formula & symmetry & case & theory & mean radial shift ⟨Δr⟩ of the defect's first neighbours (negative if inward) [Å] & largest displacement of a host atom [Å] \\
\hline
ordered In0.2Ga0.8As & #8 & neutral As-site vacancy (V_As) (site 2 of 5), 30-atom simulation cell & DFT-r2SCAN & -0.220 & 0.408 \\
MoFePt14 & #123 & neutral Mo-on-Pt antisite defect (Mo_Pt) (site 3 of 5), 32-atom simulation cell & DFT-r2SCAN & -0.037 & 0.080 \\
NdAl3B4O12 & R32 & neutral Al vacancy, 40-atom cell & DFT-PBEsol & 0.195 & 0.278 \\
Y2Pd4ZnSi3 & #115 & neutral Pd-site vacancy (V_Pd) (site 1 of 3), 30-atom simulation cell & DFT-r2SCAN & -0.092 & 0.190 \\
Ti6Al2N & #164 & neutral Ti-on-Al antisite defect (Ti_Al), 27-atom simulation cell & DFT-r2SCAN & 0.001 & 0.032 \\
Ag2CdSiSeTe3 & #8 & neutral Te-on-Se antisite defect (Te_Se), 32-atom simulation cell & DFT-r2SCAN & 0.132 & 0.165 \\
KGeH3 & Pmn21 & neutral K vacancy, 40-atom cell & DFT-PBEsol & 0.099 & 0.336 \\
SnGe7Se7Te & Pm & neutral Ge-on-Se antisite (site 2 of 7), 32-atom cell & rVV10 & 0.048 & 0.233 \\